First-principles data

Na2Ca2NCl3 (space group R-3m) by DFT-r2SCAN => volume 20.1 Å³/atom
SrCeN2 (strontium cerium nitride) (space group R-3m, #166) by DFT-r2SCAN => computed Kane energy of the transition across the least direct gap 0.01 eV, computed height of the onset of absorption above the band gap 0.15 eV